- interstitial H near the GeO2/Ge(001) interface, 6.3 Å from interface 1 into the Ge, q = +1: bonded to 2 Ge, q = -1: bonded to 1 Ge: DFT-r2SCAN (remark: one site in one model; one charge is only metastable; the same calculation in HSE06 missed its lab check) ε(+1/0) − E_VBM, Ge 0.29 eV